heavily In-doped 4H-SiC (P6_3mc) with 2.78% substitution on the C sublattice (1.3×10²¹ cm⁻³) (periodic array of neutral dopants, site beside 4 Si (hexagonal), at the undoped r2SCAN lattice, site symmetry 3m, no spin-orbit coupling) was studied in HSE06 on r2SCAN geometries (remark: not checked against measurements; another form is close in energy, and other methods may prefer it), where its calculated mean energy of the second-lowest majority-spin In p level in the gap (above the valence band edge) equals 1.26 eV, its calculated bottom of the second-lowest majority-spin In p level in the gap (above the valence band edge) equals 1.18 eV, its calculated top of the second-lowest majority-spin In p level in the gap (above the valence band edge) equals 1.28 eV, its filling of the second-lowest majority-spin In p level in the gap equals 100 % and its share on In of the second-lowest majority-spin In p level in the gap equals 31 %.